Computed values

Compound	Space group	System	Method	Remark	Work function [eV]
Al2Rh3Mo	P4/mmm	(110) face, film 4.0 angstroms in thickness	r²SCAN+rVV10	-	4.78
Ru2BaO6	Pbam	(100) face, film 12.0 angstroms in thickness	r2SCAN meta-GGA	-	4.72
Ca2Y2Au3	R-3m	(10-11) surface, 8.5 Å film	DFT-LDA	-	2.20
Ta3Mo3S5NSe6	-	sheet, far pair	optB86b-vdW	doubtful	5.96
MgNiIn	Pnma	(100) surface, 8.5 Å film	r2SCAN meta-GGA	-	4.18
CrV3	P4/mmm	(110) face, film 4.1 angstroms in thickness	r2SCAN meta-GGA	-	4.70
GaIn3Sc2N6	C2/m	(100) face, film 14.4 angstroms in thickness	DFT (PBEsol)	-	4.08
Mg3Zr4	I4/mmm	(001) surface, 16.9 Å film	HSEsol	-	3.26